IrLa2CaO6 (C2/m) by r²SCAN -> density 6.85 g/cm3, decomposition energy ΔEd (compound minus competing phases) 65 meV atom⁻¹, crystal binding energy relative to isolated atoms 6.16 eV per atom